{"compound": "Gd in place of Al at the 180° domain wall on (11-20) in wurtzite AlN", "system": "the armchair inversion boundary, charge 0, one defect per 107 Å² of wall", "method": "LDA on r2SCAN+rVV10 geometries", "remark": "not checked against measurements", "defect–domain-wall binding energy (positive = attractive) [eV]": 0.030, "unsigned energy difference of the defect between the two domains [eV]": 0.000}
{"compound": "Si-terminated C49-TiSi2(021) slab (cell edges a < c < b) with adsorbed CHCHCCHC", "method": "rev-vdW-DF2", "total net Bader charge summed over the adsorbate atoms [e]": -2.93, "ΔΦ (after minus before adsorption) at one adsorbate per 1.36 nm² [eV]": -0.36, "harmonic ν_max of the adsorbate [1/cm]": 3013}
{"compound": "Fe(C2H4)(CO)4⁺ → C2H4⁺ + Fe(CO)4 (gas phase)", "method": "ωB97M-V//ωB97X-D3(BJ)", "remark": "not checked against measurements; the double hybrid and the other functionals disagree; a ground state's spin is unsure", "fragmentation energy at 0 K [eV]": 4.22}
{"compound": "Si2N2O in non-crystalline form", "system": "reaction Si-O + NH3 → Si-NH2 + H-O of one molecule with one Si-O bond, mean over 3 typical bonds", "method": "r2SCAN+rVV10", "remark": "barely checked against measurements; a learned potential made the glass; probably about 0.2 eV too low, to judge by coupled cluster on molecules; at some sites the attacked bond doesn't fully break; at some sites a higher saddle may lie on the way", "reaction barrier measured from the free molecule and the empty glass [eV]": 2.90}
{"compound": "polar orthorhombic (Pca21) HfO2 with Al on 6.25% of the cation sites, Ti on 3.12% of the cation sites and compensating vacancies on 1.56% of the O sites", "system": "stress-free, one quasi-random Hf29Al2TiO63 cell, single domain, axis 1 the long one and 3 along the polarization as counted from fluorite", "method": "HSE", "remark": "not checked against measurements", "elastic stiffness constant C44 [GPa]": 74, "elastic stiffness constant C55 [GPa]": 43, "elastic stiffness constant C66 [GPa]": 96}
{"compound": "wurtzite InN", "system": "tin incorporated on the indium sublattice, charge +1, no free-carrier scattering, 1e20 defects/cm³", "method": "PBEsol (partly with r2SCAN force constants) + T-matrix and Boltzmann transport", "remark": "the same calculation in r2SCAN missed its lab check on dopants that give free carriers; the defect's scattering is probably a little low; the host's gap nearly or wholly closes in this functional", "average rate of phonon scattering by defects at 0.5 THz from bond-stiffness changes alone [ns⁻¹]": 0.0033, "average rate of phonon scattering by defects at 1 THz from bond-stiffness changes alone [ns⁻¹]": 0.052, "average rate of phonon scattering by defects at 1.5 THz from bond-stiffness changes alone [ns⁻¹]": 0.26, "average rate of phonon scattering by defects at 2 THz from bond-stiffness changes alone [ns⁻¹]": 0.91, "average rate of phonon scattering by defects at 3 THz from bond-stiffness changes alone [ns⁻¹]": 6.8, "average rate of phonon scattering by defects at 4 THz from bond-stiffness changes alone [ns⁻¹]": 9.5}
{"compound": "diamond cubic Si", "system": "osmium at an interstitial site, charge 0, spin 1, about Td symmetry, nucleus: Si with 4 Si at 2.36 Å, 6.08 Å from the atom with the most spin, mean of 24 alike", "method": "HSE", "remark": "the isotropic part lacks core polarization", "²⁹Si HFC Axx (principal value of smallest magnitude) [MHz]": -1.03, "median-magnitude eigenvalue of A(²⁹Si) [MHz]": -1.05, "largest-magnitude principal value of the ²⁹Si hyperfine tensor [MHz]": -1.95}
{"compound": "adsorbed CH3NC(CH3)(O)NCH3 on Ir(111)", "method": "rev-vdW-DF2", "shortest N-Ir distance (adsorbate N, surface Ir) [Å]": 1.96, "shortest O-Ir distance (adsorbate O, surface Ir) [Å]": 1.98, "r_max(C–N), adsorbate-internal bonds [Å]": 1.49, "d(C–C) in the adsorbate [Å]": 1.53, "r(C–O) within the adsorbate [Å]": 1.39}